A surface Ru atom (bonded to 6 Al and 4 Ru, and to Cl of the adsorbate; 0.1 Å above the adsorbate-free surface's top heavy atom; one of 2 alike) beside reacted SiH2Cl2 (split into ClSi (on Ru), 2 × H (on Ru) and Cl (on Al and Ru)) on pristine RuAl(110) (surface coverage 1.00 nm⁻²) was studied in PBEsol ΔSCF on r²SCAN+rVV10 geometries (remark: its lab check passed, but had no case like this; other products may be lower), where its Ru 3d5/2 chemical shift referenced to the substrate's own Ru 3d5/2 line equals 0.02 eV.